clean anatase-TiO2(101) slab, surface Ti atom (bonded to 5 O, and to O of the adsorbate; 0.7 Å below the adsorbate-free surface's top heavy atom) beside intact adsorbed hexafluoroacetylacetone (enol), coverage 0.86 per nm² by r²SCAN on r²SCAN+rVV10 geometries (remark: at best metastable, as a reacted form is lower; less sure, as electrons probably drifted into a level that the hole pulls down) => Bader charge of Ti (with the core hole, counting its charge) 2.09 e